Task: estimate the HSE06 on r2SCAN geometries result for an O atom (bonded to 2 In and 1 Ga at 1.83 to 2.11 Å) in low-density amorphous InGaZnO4 (5.24 g/cm³) (defect-free quenched configuration #8) (remark: such values missed their lab check; a learned potential made the glass).
Answer: electric quadrupole coupling constant C_Q of the O-17 nucleus 5.01 MHz